DFT-r2SCAN predicts that β-NaAlO₂(010) has an E_surf of 1.60 J/m².
DFT-r2SCAN predicts that a neutral Ni vacancy in WNiPt (C2/c) (Ni-rich) has an E_f of 1.88 eV.
DFT-HSE06 predicts that Ba2InNbO6 (Fm-3m) has a theoretical bandgap energy of 5.12 eV.
PET-MAD, on structures that it relaxed and DFT didn't gives the (0001) surface of Be8Hf9Te8 (P-3m1) (remark: on (0001), next to Hf) a dissociative adsorption barrier of gas-phase CH₄ (MLIP, on MLIP-relaxed structures) of 0.40 eV, a dissociation barrier of adsorbed CH₄ (MLIP, on MLIP-relaxed structures) of 0.82 eV, a transition-state energy for CH₄ dissociation (MLIP energies and geometries) of 0.40 eV and a co-adsorption energy of neighbouring CH₄ fragments from a machine-learning interatomic potential at its own optimised geometries of -1.05 eV.
DFT-r2SCAN predicts that B₁₀O₉N₄ (P6̄) has a ΔE_f of -2.12 eV atom⁻¹.
r2SCAN+rVV10, averaged at 300 K predicts that lithium niobate-type MgGeO₃ has an average effective mass of holes of 2.61 mₑ.
DFT-r2SCAN gives the niobium iron germanide NbFeGe₂ (Pbam) a density of 8.31 g/cm^3, an E_compound − E_competing phases of 55 meV per atom, a cohesive energy of the solid of 4.94 eV atom⁻¹ and a total density of states (TDOS) at E_F of 0.44 per eV per atom.
r2SCAN+rVV10 gives ordered LiBa₀.₅Sr₀.₅GaN₂ (P2₁/c) a density of 5.20 g/cm^3, an E_compound − E_competing phases of 39 meV per atom and a cohesive energy of the solid of 4.01 eV atom⁻¹.
DFT-HSE06 predicts that Zn₄O₃S (I4̄2m) has a theoretical minimum direct band gap of 2.35 eV.
DFT-r2SCAN predicts that ZrTeO4 (P21/c) (remark: without LO-TO splitting) has a highest Γ-point phonon frequency of 776 1/cm.
DFT-r2SCAN predicts that Hf5In2B8 (R-3m) has a ΔE_f of -0.88 eV atom⁻¹.
DFT-r2SCAN predicts that ZnAl2GeAs4 (I-42m) has a theoretical bandgap energy of 1.20 eV.
DFT-r2SCAN gives CaBe2Ge2-type NdIr₂Si₂(112) an E_surf of 1.66 J/m².
DFT-HSE06 predicts that NaAlSnP2 (Pnma) has a theoretical minimum direct band gap of 1.73 eV.
r2SCAN+rVV10 gives the sodium magnesium gallium telluride NaMg₂GaTe₄ (I4̄2m) a volume per atom of 33.4 Å^3/atom.
DD-RSH-CAM with spin-orbit coupling predicts that NaCdAs₇O₁₈ (R3m) has a theoretical bandgap energy of 5.78 eV.
DFT-r2SCAN gives the calcium niobium oxide Ca₃Nb₄O₁₄ (R3̄m) a density of 4.16 g/cm^3, an E_compound − E_competing phases of 167 meV per atom and a cohesive energy of the solid of 6.27 eV atom⁻¹.
r2SCAN+rVV10 gives the (101̄0) surface of barium ruthenium germanide Ba₂RuGe₃ (P6̄2m) an E_surf of 0.69 J/m².
DFT-r2SCAN predicts that NaBaHfSbO₆(101) (P4₂/mmc) has a work function Φ of 5.05 eV.
r2SCAN+U+rVV10 gives the copper rhenium oxide CuReO₄ (P3̄) a volume per atom of 16.9 Å^3/atom.
G0W0 from r2SCAN, before the exciton predicts that the zirconium tin oxide Zr₃Sn₇O₂₀ (P2/m) has a theoretical G0W0 band gap without excitonic effects of 3.78 eV.
DFT-r2SCAN predicts that the aluminum oxide Al₂O₃ (P1̄) has a theoretical bandgap energy of 5.63 eV. Measurements on Al2O3 (α, R-3c) find a band gap of 8.8 eV (direct).
DFT-r2SCAN gives the (11-20) surface of Zn2Ga2O5 (R3m) an E_surf of 1.07 J/m².
r2SCAN+rVV10 predicts that the tantalum telluride Ta₂Te₃ (R3̄m) has a magnetic moment of 0.00 μ_B/atom.
RPBE predicts that the (010) surface of Re3Co (Pmmn) has an adsorption energy of atomic nitrogen at the GGA-RPBE level of -1.22 eV.
DFT-r2SCAN predicts that the hafnium tantalum antimonide Hf₂TaSb₂ (I4/mmm) has a ΔE_f of -0.43 eV atom⁻¹.
DFT-r2SCAN predicts that the nickel gallium germanide NiGaGe (R3̄m) has a bulk modulus B_0 of 120 GPa.
r2SCAN+rVV10 predicts that CsRbAg₂PdTe₃ (P2₁/m) has a density of 6.17 g/cm^3, an E_compound − E_competing phases of 64 meV per atom, a cohesive energy of the solid of 3.11 eV atom⁻¹ and a total density of states (TDOS) at E_F of 0.33 per eV per atom.
DFT-r2SCAN gives Ti14Nb5O4N17 (P3m1) a density of 5.88 g/cm^3, an E_compound − E_competing phases of 45 meV per atom, a cohesive energy of the solid of 6.72 eV atom⁻¹ and a total density of states (TDOS) at E_F of 0.40 per eV per atom.
DFT-HSE06 gives Ca2NF (Pmmn) a magnetic moment of 0.00 μ_B/atom.
DFT-r2SCAN gives the (103) surface of BaCoGaGe2 (I4mm) an E_surf of 0.81 J/m².
DFT-HSE06 predicts that Na₂Mg₂NiGa₄Al₁₈Ti₂O₄₁ (R3m) has a theoretical bandgap energy of 3.19 eV.